DFT results

Crystal	Symmetry	Case	Functional	Change in volume when sheared to 1.4% strain [%]	Change in volume when sheared to 3.5% strain [%]	Change in volume when sheared to 7% strain [%]	Change in volume when sheared to 10.5% strain [%]	Change in volume when sheared to 14% strain [%]	Change in volume when sheared to 17.5% strain [%]
Si	Fd-3m	ordered alloy with B on 1 of 8 Si sites, neutral Si7B cell of symmetry P-43m, in shear on (111) along [11-2], other stresses relaxed	DFT (r2SCAN)	0.0	0.0	-0.2	-0.4	-0.6	-0.9